DFT results

| Formula | Theory | Remark | Atomic exchange rate per path, adatom with surface atom, at 25 °C [s⁻¹] | Atomic exchange rate per path, adatom with surface atom, at 100 °C [s⁻¹] | Atomic exchange rate per path, adatom with surface atom, at 250 °C [s⁻¹] | Atomic exchange rate per path, adatom with surface atom, at 400 °C [s⁻¹] |
|---|---|---|---|---|---|---|
| single adatom of W on Cu(111) with one quarter of its top-layer sites taken by Al | transition-state theory on RPBE with r2SCAN+rVV10's prefactor | not checked against measurements; functionals disagree on its spin; the added element's arrangement is assumed; the prefactor is assumed, and may be tenfold off | 160 | 16000 | 2.9e+06 | 5.2e+07 |